First-principles data

Compound & Space group & Functional & (∂P/∂T)_V at room temperature (r2SCAN) [MPa/K] & Mode-averaged Grüneisen parameter at room temperature calculated with the r²SCAN functional & Mean linear thermal expansion coefficient at room temperature from r2SCAN [ppm/°C] \\
\hline
Bi$_5$K$_6$Zn & Pmmn, orthorhombic & r²SCAN+rVV10, quasi-harmonic to first order & 1.22 & 1.19 & 26.3 \\
Al$_3$Si & Pm$\bar{3}$m, cubic & r²SCAN+rVV10, quasi-harmonic to first order & 5.93 & 2.39 & 23.1 \\
CsDyTe$_3$Zn & Cmcm, orthorhombic & r²SCAN+rVV10, quasi-harmonic to first order & 1.28 & 1.12 & 19.8 \\
CsDyCdTe3 & Cmcm & r²SCAN+rVV10, quasi-harmonic to first order & 1.27 & 1.15 & 20.6 \\